[r²SCAN+rVV10] Cu(111) (clean surface), tricarbonyl(trimethylenemethane)ruthenium adsorbed on a full inhibitor layer of butanoic acid (bound by nPrCOOH → C4H7O2* + ½ H2; 6.1 per nm²), 1.48 nm² supercell: shortest C–H distance between the molecule and an inhibitor (C in the molecule, H in the inhibitor) = 2.64 Å, h(Ru) of the precursor above the uppermost heavy atom of the unperturbed layer = 3.2 Å, total Bader charge of the adsorbed molecule = 0.00 e